Task: estimate the r²SCAN+rVV10 result for Mg2CuSe6 (No. 14).
Answer: bulk modulus 60 GPa

Task: estimate the r2SCAN result for Al3Co2Mn (No. 123).
Answer: shear modulus 108 GPa and Young's modulus 253 GPa

Task: estimate the r2SCAN result for Ni6FeMn3 (No. 123).
Answer: formation energy -0.16 eV per atom

Q: What does r2SCAN give for Se6S2 (No. 70)?
A: The density is 3.46 g/cm³, the energy above competing phases is 14 meV/atom and the cohesive energy is 2.62 eV/atom.

Q: What does r2SCAN give for Zn3Fe (No. 59)?
A: The largest atomic moment is 2.72 μB, the magnetisation is 0.00 T, the size of the spin polarisation at Fermi level is 0.00 % and the lead of parallel spins over the best other order is -49.4 meV per magnetic atom.

Task: estimate the HSE06 result for Cs3AsTe3 (P21/c).
Answer: calculated least direct gap 1.72 eV

Q: What does HSE06 give for NbSbO5 (No. 14)?
A: The volume is 11.8 Å³ per atom.

Q: What does LDA give for ReO2 (No. 60)?
A: The bulk modulus is 322 GPa.

Q: What does r2SCAN give for NaBaMgGaSe2S2 (P-4)?
A: The bulk modulus is 39 GPa.

Task: estimate the r2SCAN result for BeZr2B3 (No. 191).
Answer: shear modulus 204 GPa and Young's modulus 460 GPa

Q: What does r2SCAN give for OsCoRe3 (No. 51) (remark: with spin-orbit coupling)?
A: The energy above competing phases is 57 meV/atom.

Q: What does r²SCAN+rVV10 give for Al2TeSe4 (No. 87)?
A: The shear modulus is 25 GPa and the Young's modulus is 57 GPa.

Task: estimate the PBEsol result for Cd2Zr (No. 139).
Answer: bulk modulus 90 GPa

Task: estimate the OFR2 result for CuCo3N (No. 221).
Answer: net magnetic moment 0.90 μB per atom

Task: estimate the anisotropic Eliashberg theory in r²SCAN result for Mo6NbN4 (No. 12).
Answer: superconducting temperature by anisotropic Eliashberg theory in r2SCAN 7.3 K

Q: What does r²SCAN+U give for CrGaF6 (No. 155)?
A: The shear modulus is 48 GPa and the Young's modulus is 106 GPa.